First-principles data

B-doped silica glass with B/Si = 4/15 (simulated as Si₃₀B₈O₇₂), reaction B-O + HCl → B-Cl + H-O of one molecule with one B-O bond, for one 1.37 Å B–O bond selected for low product energy, attacked B coordinated by 3 O, leaving O by 2 B, B–O–B angle 130° by r²SCAN+rVV10 (remark: this method missed its lab check on reaction energies; the glass is a bond-switching model) -> reaction energy ΔE referenced to the isolated molecule and the bare glass, negative if favorable -0.41 eV
alpha-Al₂O₃(0001) bearing 5.1 terminal F/nm² and 5.1 bridging F/nm² after fluorination, etch step *AlF2 + *O + HF(g) + H2O(g) → *AlF2-F + *O-H + H2O(g) (HF splitting its H-F bond over AlF2 and O, with H2O as the proton's relay), supercell cross-section 1.37 nm² by r²SCAN+rVV10 (remark: not checked against measurements; other bonds change too; the product isn't quite the equation's) -> ΔE_rxn with reactants and products at infinite separation -0.46 eV, reaction energy before product desorption (relative to isolated reactants) -1.68 eV
Si₄₀O₇₀ model of amorphous SiOₓ with x = 1.75, reaction Si-Si + H2 → Si-H + H-Si of one molecule with one Si-Si bond, minimum from a search over such bonds by PBE0-D3(BJ) on r²SCAN+rVV10 geometries (remark: the same calculation in r2SCAN+rVV10 missed its lab check on reaction energies; the glass is a bond-switching model) -> reaction energy ΔE referenced to the isolated molecule and the bare glass, negative if favorable -0.16 eV
amorphous As₂Se₃ network, reaction As-As + H2 → As-H + H-As of one molecule with one As-As bond, minimum from a search over such bonds by r²SCAN+rVV10 (remark: this method missed its lab check on reaction energies; a learned potential made the glass) -> reaction energy ΔE referenced to the isolated molecule and the bare glass, negative if favorable 0.15 eV
otherwise bare Ge(001)-(2×1), reaction AsH* → As* + H* (decomposition of an adsorbed fragment; the group's H moves to a surface Ge atom that is two bonds from its site) bridging the two atoms of one dimer (Ge and Ge), periodic surface cell, 2.56 nm² by r²SCAN+rVV10 (remark: not checked against measurements) -> reaction energy (ΔE_rxn) 0.49 eV
the reaction CCHCHCHO* + O* → CCHCHCO* + OH* on Pt(111) by r²SCAN+rVV10//rev-vdW-DF2 (remark: not checked against measurements) -> ΔrE for separately adsorbed species -0.25 eV
amorphous SnO₂ network, reaction Sn-O + CH3OH → Sn-OCH3 + H-O of one molecule with one Sn-O bond, attack at Sn 6-fold coordinated by O, leaving O 3-fold coordinated by Sn at 106° and 124° to the reacting bond, one 2.09 Å bond chosen for low product energy by r²SCAN on r²SCAN+rVV10 geometries (remark: the same calculation in r2SCAN+rVV10 missed its lab check on reaction energies; a learned potential made the glass; other bonds change too; the search is unsure in glasses with a metal) -> reaction energy ΔE referenced to the isolated molecule and the bare glass, negative if favorable 0.76 eV
NH₃(a) → NH₂(a) + H(a) on Ru(10-15) precovered with 0.6 p-cymene/nm², 1.69 nm² cell, cymene: p-cymene by RPBE//rev-vdW-DF2 (remark: not checked against measurements; the search may have missed a lower arrangement of the layer) -> ΔrE for separately adsorbed species -0.57 eV
Si₀.₅Ge₀.₅(100)(2×1) with two H per dimer (one on each atom), etch step (*Ge)(*Si)(*SiH)GeH + H2O2(g) → (*Ge)(*Si)GeH(OH) + *SiH(OH) (H2O2 breaking the Ge-Si dimer bond), Ge bound before reaction to one H (1.54 Å), two Si (2.40 and 2.46 Å) and another Ge (2.44 Å), of which the 2.46 Å bond breaks, 1.22 nm² in-plane cell by r²SCAN+rVV10 (remark: not checked against measurements; one random arrangement of the alloy) -> energy of reaction (infinitely separated reactants to product) -4.68 eV
reaction Rh(acac)(cod)* + O* → Rh(CH3C(O)CHC(CH2)O)(cod)* + OH* on Rh(100), acac: acetylacetonate, cod: 1,5-cyclooctadiene by r²SCAN+rVV10//rev-vdW-DF2 (remark: this method puts whole depositions too far uphill; a bond is so stretched that an adsorbate may be little more than its pieces) -> ΔrE for separately adsorbed species -0.32 eV
reaction Al(N(CH3)2)I2* → Al(N(CH3)2)I* + I* on Al/Cu-terminated η2-CuAl(001) (axes b < c < a) by rev-vdW-DF2 (remark: this method puts whole depositions too far uphill) -> ΔrE for separately adsorbed species -0.17 eV
amorphous SiO₂ with an OH coverage of 4.1 nm⁻², etch step (*O)2SiF2 + HF(g) + NH3(g) → (*O)SiF3 + *OH + NH3(g) (HF breaking the Si-O back bond, with NH3 as the proton's relay; once the site has reacted with 1 HF), one Si at the site coordinated before the step to F at 1.57 and 1.57 Å and O at 1.61 and 1.61 Å, 1.45 nm² simulation cell by ωB97M-V//r²SCAN+rVV10 with a CCSD(T) cluster correction (remark: not checked against measurements; one patch of a glass that a learned potential made; one site of one small amorphous model; the surface is metastable, as it has a lower form) -> ΔE (separated reactants → separated products) -0.30 eV, ΔE from separated reactants to adsorbed products, prior to desorption -0.97 eV